Simulation summary

- TiB2 (P6/mmm, no. 191), O_i defect, ground-state configuration, O adjacent to 1 B: r2SCAN Bader charge of O -1.48 e, Bader volume of O 7.7 Å³
- a-Al2O3 with OH coverage of 7.2 nm⁻², surface O atom (bonded to 2 Al, and to O of the adsorbate; 3.3 Å below the adsorbate-free surface's top heavy atom) beside adsorbed atomic O, at a coverage of 0.90/nm²: r²SCAN on r²SCAN+rVV10 geometries (remark: one small patch, and a learned potential made the glass; the surface is metastable, as it has a lower form; at best metastable, as a reacted form is lower; a bond of the surface opens) Bader charge of O (ground state) -0.95 e
- HfZrO4 (Pc), vacancy of O next to interstitial H, polar orthorhombic phase, Hf and Zr in alternate (001) planes, charge -1, on the O site with 2 Hf at 2.13 to 2.25 Å and 2 Zr at 2.13 to 2.26 Å, atom: O with 1 Hf at 2.10 Å and 2 Zr at 2.14 to 2.15 Å, 4.2 Å from the defect: r2SCAN Bader charge of O (ground state) -1.33 e, change in the Bader charge of O (from the perfect crystal) -0.01 e
- monoclinic HfO2, Hf_i defect, charge +4, atom: O with 4 Hf at 1.97 to 2.26 Å, 2.0 Å from the defect: r2SCAN Bader charge of O (ground state) -1.29 e, change in the Bader charge of O (from the perfect crystal) 0.00 e
- quartz (SiO2) (P3_221, no. 154), nearest-neighbor P_Si–Hf_Si pair, net charge +1 e: r2SCAN Bader charge of O (one atom 0.6 Å from the defect's centre) -1.45 e, Bader charge of O (one atom 2.3 Å from the defect's centre) -1.58 e, Bader charge of O (one atom 2.6 Å from the defect's centre, the lower in value of 2 sorts there) -1.57 e, Bader charge of O (one atom 2.6 Å from the defect's centre, the higher in value of 2 sorts there) -1.42 e, Bader charge of O (one atom 2.9 Å from the defect's centre, the lower in value of 2 sorts there) -1.58 e, Bader charge of O (one atom 2.9 Å from the defect's centre, the higher in value of 2 sorts there) -1.42 e
- Mo(110), with half a layer of O in threefold hollows (2×1), surface O atom (bonded to H and 3 Mo; donating an H bond to O; 0.2 Å above the adsorbate-free surface's top heavy atom) beside reacted MeSO3H (split into CH3O3S (on Mo) and H (on O)), coverage 0.89 per nm²: r²SCAN on r²SCAN+rVV10 geometries (remark: other products may be lower) Bader charge of O (ground state) -1.30 e, Bader charge of O (with the core hole, counting its charge) -0.89 e
- Ir(111)-(2×2) with 0.25 ML of O in fcc sites, surface O atom (bonded to H and Ir, and to Si of the adsorbate; donating an H bond to Cl; 1.0 Å above the adsorbate-free surface's top heavy atom) beside reacted SiHCl3 (split into Cl2Si (on Ir and O), H (on O) and Cl (on Ir)), at a coverage of 0.98/nm²: r²SCAN on r²SCAN+rVV10 geometries (remark: other products may be lower) Bader charge of O (ground state) -1.39 e, Bader charge of O (with the core hole, counting its charge) -0.90 e
- adsorbate-free (111) surface of CoSi2 with Si/Co/Si as its top three atomic layers, O atom (bonded to H, and to Si and Co of the surface) of intact adsorbed OH, at a coverage of 0.91/nm²: r²SCAN on r²SCAN+rVV10 geometries Bader charge of O (ground state) -1.40 e, Bader charge of O (with the core hole, counting its charge) -0.92 e, adsorbate's gain of Bader electrons with the core hole (which overstates the charge transfer) 0.38
- cubic In2O3, nearest-neighbor O_i–W_In pair, charge state +1, at the In site coordinated by 6 O at 2.13–2.23 Å: r2SCAN Bader charge of O (one atom 0.9 Å from the defect's centre) -1.09 e, Bader charge of O (mean over 2 atoms 2.0 Å from the defect's centre) -1.19 e, Bader charge of O (one atom 2.1 Å from the defect's centre) -1.22 e, Bader charge of O (one atom 2.3 Å from the defect's centre) -1.26 e, Bader charge of O (one atom 2.9 Å from the defect's centre) -1.25 e, Bader charge of In (mean over 2 atoms 2.9 Å from the defect's centre) 1.96 e
- a-ZrO2 between two TiN(001) contacts, O atom (bonded to 2 Zr at 1.99 to 2.16 Å and 1 Ti at 2.03 Å; 2.0 Å into the amorphous ZrO2 from the electrode's outer plane) in a stack: r2SCAN (remark: one small model of the interface; the stack has a lower, rebuilt form) Bader charge of O (ground state) -1.29 e, gain of electrons on the atom with a core hole (in the bands within about 1 eV of the Fermi level) -0.01
- WSi2 (I4/mmm, no. 139), O substituting for Si at the (110) stacking fault, R = 1/4[1-11]: r2SCAN Bader charge of O (on the site nearest the fault plane) -1.46 e, distance from O to its nearest atom (on the site nearest the fault plane) 1.715 Å, Bader charge of O (far from the fault) -1.43 e, distance from O to its nearest atom (far from the fault) 1.742 Å, relaxation volume (far from the fault) 0.1 Å³
- TiN(111)/o-Hf0.5Zr0.5O2/TiN(111) capacitor with 5.6 excess O atoms/nm², O atom (bonded to 2 Zr at 2.12 to 2.22 Å, 1 Hf at 2.13 Å and 1 La at 2.39 Å; bonded to the added La; 3.9 Å into the orthorhombic Hf0.5Zr0.5O2 from the electrode's outer plane that the polarization points towards) at La on Hf's site (2.8 Å into the orthorhombic Hf0.5Zr0.5O2 from the electrode's outer plane that the polarization points towards) in a stack: r2SCAN (remark: one small model of the interface; the oxide has a head-to-head domain wall) Bader charge of O (ground state) -1.38 e
- monoclinic-phase HfO2(010) capacitor with W(110) electrodes and 5.6 excess O atoms per nm², O atom (bonded to 2 Hf at 2.02 to 2.05 Å and 1 W at 2.05 Å; 1.9 Å into the monoclinic HfO2(010) from the electrode's outer plane) in a stack: r2SCAN (remark: one small model of the interface) Bader charge of O (ground state) -1.31 e, gain of electrons on the atom with a core hole (in the bands within about 1 eV of the Fermi level) -0.03
- bare RuAl(110), O atom (bonded to C, and to Ru of the surface; one of 2 alike) of intact adsorbed CO2, coverage 1.00 per nm²: r²SCAN on r²SCAN+rVV10 geometries Bader charge of O (ground state) -1.09 e, Bader charge of O (with the core hole, counting its charge) -0.73 e, adsorbate's gain of Bader electrons with the core hole (which overstates the charge transfer) 0.76
- rhombohedral AlLaO3, N_O defect, net charge -1 e: r2SCAN Bader charge of O (one atom 3.6 Å from the defect's centre) -1.56 e, Bader charge of O (one atom 3.8 Å from the defect's centre) -1.55 e
- hydroxylated wurtzite ZnO(0001) surface with 5.6 OH per nm² in bridge sites, surface O atom (bonded to H and Zn, and to Zr of the adsorbate; donating an H bond to O; 0.6 Å above the adsorbate-free surface's top heavy atom) beside the adsorbed product of the step O-H* + ZrCl4 → O-ZrCl3* + HCl, at a coverage of 0.92/nm²: r²SCAN on r²SCAN+rVV10 geometries (remark: the slab has an unscreened polarization field; the product may have lower forms) Bader charge of O (ground state) -1.34 e, Bader charge of O (with the core hole, counting its charge) -0.84 e
- MIM structure with a monoclinic HfO2(010) dielectric and TiN(001) electrodes, O atom (bonded to 3 Hf at 2.01 to 2.25 Å; 2.8 Å from the defect's centre; 3.0 Å into the monoclinic HfO2(010) from the electrode's outer plane) at a Ti vacancy (in the electrode's outer plane) in a stack: r2SCAN (remark: one small model of the interface; the stack has a lower, rebuilt form) Bader charge of O (ground state) -1.29 e, gain of electrons on the atom with a core hole (in the bands within about 1 eV of the Fermi level) 0.00
- monoclinic ZrO2 (P2_1/c, no. 14), nearest-neighbor V_O–Ge_Zr pair, charge state -2, at the O site coordinated by 3 Zr at 2.05–2.16 Å: r2SCAN (remark: the vacancy's electrons may be shared out unevenly) Bader charge of O (one atom 2.2 Å from the defect's centre) -1.30 e, Bader charge of O (one atom 2.3 Å from the defect's centre) -1.30 e, Bader charge of Zr (one atom 2.5 Å from the defect's centre) 2.39 e, Bader charge of Zr (one atom 2.7 Å from the defect's centre) 2.44 e, Bader charge of O (mean over 3 atoms 2.9 Å from the defect's centre) -1.31 e, Bader charge of O (one atom 3.0 Å from the defect's centre) -1.33 e
- bare Si(100), with buckled dimers (p(2×2)), O atom (bonded to S, and to Si of the surface) of intact adsorbed SOCl2, coverage 0.85 per nm²: r²SCAN on r²SCAN+rVV10 geometries (remark: at best metastable, as a reacted form is lower; a bond of the surface opens; less sure, as electrons probably drifted into a level that the hole pulls down) Bader charge of O (with the core hole, counting its charge) -0.84 e, adsorbate's gain of Bader electrons with the core hole (which overstates the charge transfer) 0.42
- Ru(0001)–amorphous SiO2–Ru(0001) junction with O added at an areal density of 1.1 nm⁻², O atom (bonded to 1 Si at 1.58 Å and 1 Ru at 2.00 Å with an angle of 119°; 2.0 Å into the amorphous SiO2 from the electrode's outer plane) in a stack: r2SCAN (remark: one small model of the interface) Bader charge of O (ground state) -1.43 e, gain of electrons on the atom with a core hole (in the bands within about 1 eV of the Fermi level) -0.02
- TiN(001)/a-HfO2/a-SiO2/TiN(001) with 1.7 nm⁻² of excess O, O atom (bonded to 3 Hf at 2.01 to 2.36 Å; 2.8 Å from the defect's centre; 4.3 Å into the amorphous HfO2 from the electrode's outer plane) at C on O's site (2.1 Å into the amorphous HfO2 from the electrode's outer plane) in a stack: r2SCAN (remark: one small model of the interface; includes a wider rearrangement of the stack) Bader charge of O (ground state) -1.32 e, gain of electrons on the atom with a core hole (in the bands within about 1 eV of the Fermi level) 0.00
- anatase TiO2 (I41/amd), Y on Ti's site, charge -1: r2SCAN Bader charge of O (mean over 4 atoms 2.1 Å from the defect's centre) -1.19 e, Bader charge of O (mean over 2 atoms 2.2 Å from the defect's centre) -1.20 e, Bader charge of Ti (mean over 4 atoms 3.1 Å from the defect's centre) 2.32 e, Bader charge of Ti (mean over 4 atoms 3.8 Å from the defect's centre) 2.32 e, Bader charge of O (one atom 3.9 Å from the defect's centre) -1.17 e, Bader charge of O (mean over 2 atoms 4.4 Å from the defect's centre) -1.16 e
- ZnGaInO4 (P2/m, no. 10), nearest-neighbor O_i–Hf_In pair, row-wise Ga–Zn order, net charge -1, O-site neighbours: 1 Zn at 1.98 Å and 3 In at 2.15–2.17 Å, In-site neighbours: 6 O at 2.15–2.21 Å: r2SCAN Bader charge of O (mean over 2 atoms 1.3 Å from the defect's centre) -1.27 e, Bader charge of Zn (one atom 2.0 Å from the defect's centre) 1.36 e, Bader charge of In (mean over 2 atoms 2.6 Å from the defect's centre) 1.90 e, Bader charge of O (one atom 2.6 Å from the defect's centre) -1.32 e, Bader charge of O (mean over 2 atoms 2.7 Å from the defect's centre) -1.31 e, Bader charge of O (mean over 2 atoms 2.8 Å from the defect's centre) -1.32 e
- hydroxylated (111) surface of bixbyite-type Y2O3 with a bridging OH coverage of 3.1 nm⁻², O atom (in ClMoO2; bonded to Mo, and to Y of the surface; one of 2 alike) of the adsorbed product of the step O-H* + MoO2Cl2 → O-MoO2Cl* + HCl, at a coverage of 0.52/nm²: r²SCAN on r²SCAN+rVV10 geometries (remark: the product may have lower forms) Bader charge of O (ground state) -0.97 e